Computed values

Crystal & Space group & Case & Functional & Remark & Surface energy [J/m2] \\
\hline
Bi$_8$TiF$_6$ & C2/m, no. 12 & (021) facet & r2SCAN & perhaps lowered by a distortion & 0.12 \\
FeCoB & Fmmm, no. 69 & (001) facet & r2SCAN & - & 2.74 \\